Calculated properties

[Cr(HO₂)(H₂O)₅]2+ = [Cr(HO₂)(OH)(H₂O)₄]+ + H+ (aqueous), ligand, in any protonation state: peroxide by PBE0-D3(BJ)/SMD//B3LYP-D4 with 12 explicit outer waters (remark: the same calculation in ωB97M-V/SMD missed its lab check; the method's mean absolute error on like measurements is 2.2 log units) → acid ionization constant (pK_a) at 25 °C 1.0
reaction [Sb(OH)₄(H₂O)₂]⁺(aq) ⇌ [Sb(OH)₅(H₂O)](aq) + H⁺(aq) by ωB97M-V/SMD//B3LYP-D4 with no outer waters and a literature proton hydration energy (remark: this method missed its lab check; the method's mean absolute error on like measurements is 4.1 log units) → acid ionization constant (pK_a) at 25 °C -6.5, standard Gibbs free energy of reaction at 25 °C -37.2 kJ mol⁻¹
deprotonation of C₅H₆N⁺ to C₅H₅N and H⁺ in aqueous solution, ligand, in any protonation state: pyridine by ωB97M-V/SMD//B3LYP-D4 with 12 explicit outer waters (remark: the method's mean absolute error on like measurements is 1.1 log units) → acid ionization constant (pK_a) at 25 °C 5.1, standard Gibbs free energy of reaction at 25 °C 29.2 kJ mol⁻¹
dissociation of aqueous [W(OH)₄(H₂O)₂] into H⁺ and [W(OH)₅(H₂O)]⁻ by ωB97M-V/SMD//B3LYP-D4 with no outer waters and a literature proton hydration energy (remark: this method missed its lab check; the method's mean absolute error on like measurements is 4.1 log units) → acid ionization constant (pK_a) at 25 °C 8.1, standard Gibbs free energy of reaction at 25 °C 46.0 kJ mol⁻¹
aqueous equilibrium C6H22N4⁴⁺ ⇌ C6H21N4³⁺ + H⁺, ligand, in any protonation state: triethylenetetramine by PBE0-D3(BJ)/SMD//B3LYP-D4 with 12 explicit outer waters (remark: the method's mean absolute error on like measurements is 1.6 log units) → acid ionization constant (pK_a) at 25 °C 2.9
dissociation of aqueous [CoF₃(H₂O)₃] into H⁺ and [CoF₃(OH)(H₂O)₂]⁻ by DLPNO-CCSD(T)/CBS//B3LYP-D4 plus ωB97M-V/SMD solvation with no outer waters and a literature proton hydration energy (remark: the same calculation in ωB97M-V/SMD missed its lab check; the method's mean absolute error on like measurements is 4.4 log units; a species may have a lower form) → acid ionization constant (pK_a) at 25 °C 7.3
acid dissociation equilibrium C₆H₁₃NO₄ ⇌ H⁺ + C₆H₁₂NO₄⁻ in aqueous solution, ligand, in any protonation state: bicinate by ωB97M-V/SMD//B3LYP-D4 with 12 explicit outer waters plus a DLPNO-CCSD(T) correction found without them (remark: the method's mean absolute error on like measurements is 1.0 log units) → acid ionization constant (pK_a) at 25 °C 10.7
[Al(HO₂)(H₂O)₅]2+ = [Al(HO₂)(OH)(H₂O)₄]+ + H+ (aqueous), ligand, in any protonation state: peroxide by r2SCAN-D4/SMD//B3LYP-D4 with no outer waters and a literature proton hydration energy (remark: the same calculation in ωB97M-V/SMD missed its lab check; the method's mean absolute error on like measurements is 4.0 log units) → acid ionization constant (pK_a) at 25 °C 0.6
[Au(OH)(H₂O)₃]2+ = [Au(OH)₂(H₂O)₂]+ + H+ (aqueous) by ωB97M-V/C-PCM//B3LYP-D4 with no outer waters and a literature proton hydration energy (remark: the same calculation in ωB97M-V/SMD missed its lab check) → acid ionization constant (pK_a) at 25 °C -19.8
aqueous-phase conversion of [Ge(C₆H₄O₂)(OH)₃]⁻ to [Ge(C₆H₄O₂)(OH)₄]²⁻ that consumes H₂O and liberates H⁺, ligand, in any protonation state: catecholate by LC-ωPBE-D3(BJ)/SMD//B3LYP-D4 with no outer waters and a literature proton hydration energy (remark: the same calculation in ωB97M-V/SMD missed its lab check; the method's mean absolute error on like measurements is 4.1 log units) → acid ionization constant (pK_a) at 25 °C 18.5
loss of H⁺ from the monoanion C₇H₄NO₄⁻ to form the dianion C₇H₃NO₄²⁻ in water, ligand, in any protonation state: dipicolinate by DLPNO-CCSD(T)/CBS//B3LYP-D4 plus ωB97M-V/SMD solvation with no outer waters and a literature proton hydration energy (remark: the same calculation in ωB97M-V/SMD missed its lab check; the method's mean absolute error on like measurements is 3.2 log units) → acid ionization constant (pK_a) at 25 °C 10.4
dissociation of aqueous [MoO₂(C₆H₅O₂)(OH)(H₂O)] into H⁺ and [MoO₂(C₆H₄O₂)(OH)(H₂O)]⁻, ligand, in any protonation state: catecholate by DLPNO-CCSD(T)/CBS//B3LYP-D4 plus ωB97M-V/SMD solvation with no outer waters and a literature proton hydration energy (remark: the same calculation in ωB97M-V/SMD missed its lab check; the method's mean absolute error on like measurements is 4.4 log units) → acid ionization constant (pK_a) at 25 °C 0.7
dissociation of aqueous [Sb(C₂H₃O₂)(OH)₂(H₂O)] into H⁺ and [Sb(C₂H₃O₂)(OH)₃]⁻, ligand, in any protonation state: acetate by LC-ωPBE-D3(BJ)/SMD//B3LYP-D4 with no outer waters and a literature proton hydration energy (remark: the same calculation in ωB97M-V/SMD missed its lab check; the method's mean absolute error on like measurements is 4.1 log units) → acid ionization constant (pK_a) at 25 °C 8.3
the aqueous equilibrium [Ge(C6H6O7)(OH)2(H2O)2] ⇌ [Ge(C6H5O7)(OH)2(H2O)]⁻ + H2O + H⁺, ligand, in any protonation state: citrate by r2SCAN-D4/SMD//B3LYP-D4 with 12 explicit outer waters (remark: the same calculation in ωB97M-V/SMD missed its lab check; the method's mean absolute error on like measurements is 2.6 log units) → acid ionization constant (pK_a) at 25 °C -1.5
[Cu(H₂O)₆]³⁺(aq) ⇌ [Cu(OH)(H₂O)₅]²⁺(aq) + H⁺(aq) by ωB97M-V/C-PCM//B3LYP-D4 with no outer waters and a literature proton hydration energy (remark: the same calculation in ωB97M-V/SMD missed its lab check; a ligand is largely a radical, so the oxidation state is only formal) → acid ionization constant (pK_a) at 25 °C -27.8
loss of H⁺ and H₂O from [Pb(C₃H₄N₂)(H₂O)₄]²⁺ to give [Pb(C₃H₄N₂)(OH)(H₂O)₂]⁺ in aqueous solution, ligand, in any protonation state: pyrazole by LC-ωPBE-D3(BJ)/SMD//B3LYP-D4 with no outer waters and a literature proton hydration energy (remark: the same calculation in ωB97M-V/SMD missed its lab check; the method's mean absolute error on like measurements is 4.1 log units) → acid ionization constant (pK_a) at 25 °C 5.3
dissociation of aqueous [MoO₂(H₂PO₄)₂(H₂O)₂] into H⁺ and [MoO₂(H₂PO₄)₂(OH)(H₂O)]⁻, ligand, in any protonation state: phosphate by r2SCAN-D4/SMD//B3LYP-D4 with 12 explicit outer waters (remark: the same calculation in ωB97M-V/SMD missed its lab check; the method's mean absolute error on like measurements is 2.6 log units) → acid ionization constant (pK_a) at 25 °C -0.6
acid dissociation [Pb(H₂PO₄)(H₂O)₄]⁺(aq) ⇌ [Pb(HPO₄)(H₂O)₃](aq) + H₂O + H⁺(aq), ligand, in any protonation state: phosphate by ωB97M-V/SMD//B3LYP-D4 with no outer waters and a literature proton hydration energy (remark: this method missed its lab check; the method's mean absolute error on like measurements is 4.1 log units) → acid ionization constant (pK_a) at 25 °C 1.1, standard Gibbs free energy of reaction at 25 °C 6.3 kJ mol⁻¹
the aqueous equilibrium [Au(NH3)3(H2O)]³⁺ ⇌ [Au(NH3)3(OH)]²⁺ + H⁺ by LC-ωPBE-D3(BJ)/SMD//B3LYP-D4 with no outer waters and a literature proton hydration energy (remark: the same calculation in ωB97M-V/SMD missed its lab check; the method's mean absolute error on like measurements is 4.1 log units) → acid ionization constant (pK_a) at 25 °C -8.5
deprotonation of C₃H₄NS⁺ to C₃H₃NS and H⁺ in aqueous solution, ligand, in any protonation state: thiazole by r2SCAN-D4/SMD//B3LYP-D4 with 12 explicit outer waters (remark: the method's mean absolute error on like measurements is 2.0 log units) → acid ionization constant (pK_a) at 25 °C 0.3
dissociation of aqueous [MoOCl(OH)₂(H₂O)₂] into H⁺ and [MoOCl(OH)₃(H₂O)]⁻ by r2SCAN-D4/SMD//B3LYP-D4 with no outer waters and a literature proton hydration energy (remark: the same calculation in ωB97M-V/SMD missed its lab check; the method's mean absolute error on like measurements is 4.0 log units) → acid ionization constant (pK_a) at 25 °C 3.2
aqueous-phase conversion of [SbF₃(OH)]⁻ to [SbF₃(OH)₂]²⁻ that consumes H₂O and liberates H⁺ by PBE0-D3(BJ)/SMD//B3LYP-D4 with 12 explicit outer waters (remark: the same calculation in ωB97M-V/SMD missed its lab check; the method's mean absolute error on like measurements is 2.2 log units) → acid ionization constant (pK_a) at 25 °C 8.5
acid ionization of [Ge(H₂PO₄)(OH)₃(H₂O)] to [Ge(HPO₄)(OH)₃]⁻ and H⁺ with loss of H₂O in aqueous solution, ligand, in any protonation state: phosphate by ωB97M-V/C-PCM//B3LYP-D4 with no outer waters and a literature proton hydration energy (remark: the same calculation in ωB97M-V/SMD missed its lab check) → acid ionization constant (pK_a) at 25 °C -1.6
dissociation of aqueous [Pd(OH)₂(H₂O)₂] into H⁺ and [Pd(OH)₃(H₂O)]⁻ by ωB97M-V/SMD//B3LYP-D4 with 12 explicit outer waters plus a DLPNO-CCSD(T) correction found without them (remark: the same calculation in ωB97M-V/SMD missed its lab check; the method's mean absolute error on like measurements is 1.9 log units) → acid ionization constant (pK_a) at 25 °C 9.2
aqueous equilibrium [MnCl3(H2O)2]⁻ ⇌ [MnCl3(OH)]²⁻ + H2O + H⁺ by ωB97M-V/SMD//B3LYP-D4 with no outer waters and a literature proton hydration energy (remark: this method missed its lab check; the method's mean absolute error on like measurements is 4.1 log units) → acid ionization constant (pK_a) at 25 °C 10.4, standard Gibbs free energy of reaction at 25 °C 59.4 kJ mol⁻¹
aqueous-phase conversion of [OsO₄(OH)]⁻ to [OsO₄(OH)₂]²⁻ that consumes H₂O and liberates H⁺ by r2SCAN-D4/SMD//B3LYP-D4 with no outer waters and a literature proton hydration energy (remark: the same calculation in ωB97M-V/SMD missed its lab check; the method's mean absolute error on like measurements is 4.0 log units) → acid ionization constant (pK_a) at 25 °C 19.9
acid dissociation [Cu(C₆H₅N₃)(H₂O)₂]⁺(aq) ⇌ [Cu(C₆H₄N₃)(H₂O)](aq) + H₂O + H⁺(aq), ligand, in any protonation state: benzotriazole by r2SCAN-D4/SMD//B3LYP-D4 with no outer waters and a literature proton hydration energy (remark: the same calculation in ωB97M-V/SMD missed its lab check; the method's mean absolute error on like measurements is 4.0 log units) → acid ionization constant (pK_a) at 25 °C 6.4
dissociation of aqueous [Ge(C₂O₄)(OH)₂(H₂O)₂] into H⁺ and [Ge(C₂O₄)(OH)₃(H₂O)]⁻, ligand, in any protonation state: oxalate by r2SCAN-D4/SMD//B3LYP-D4 with 12 explicit outer waters (remark: the same calculation in ωB97M-V/SMD missed its lab check; the method's mean absolute error on like measurements is 2.6 log units) → acid ionization constant (pK_a) at 25 °C 0.3
deprotonation of C₆H₁₉N₄⁺ to C₆H₁₈N₄ and H⁺ in aqueous solution, ligand, in any protonation state: triethylenetetramine by ωB97M-V/SMD//B3LYP-D4 with 12 explicit outer waters (remark: the method's mean absolute error on like measurements is 1.1 log units) → acid ionization constant (pK_a) at 25 °C 10.2, standard Gibbs free energy of reaction at 25 °C 58.2 kJ mol⁻¹
[GeCl₄(OH)(H₂O)]⁻ = [GeCl₄(OH)₂]²⁻ + H⁺ (aqueous) by LC-ωPBE-D3(BJ)/SMD//B3LYP-D4 with no outer waters and a literature proton hydration energy (remark: the same calculation in ωB97M-V/SMD missed its lab check; the method's mean absolute error on like measurements is 4.1 log units) → acid ionization constant (pK_a) at 25 °C 5.9
[Fe(C₃H₄N₂)(H₂O)₅]³⁺(aq) ⇌ [Fe(C₃H₄N₂)(OH)(H₂O)₄]²⁺(aq) + H⁺(aq), ligand, in any protonation state: pyrazole by r2SCAN-D4/SMD//B3LYP-D4 with no outer waters and a literature proton hydration energy (remark: the same calculation in ωB97M-V/SMD missed its lab check; the method's mean absolute error on like measurements is 4.0 log units) → acid ionization constant (pK_a) at 25 °C -7.0
ionization equilibrium Ti(OH)₄(H₂O)₂ ⇄ H⁺ + TiO(OH)₃⁻ + 2 H₂O in aqueous medium by ωB97M-V/C-PCM//B3LYP-D4 with no outer waters and a literature proton hydration energy (remark: the same calculation in ωB97M-V/SMD missed its lab check) → acid ionization constant (pK_a) at 25 °C 3.5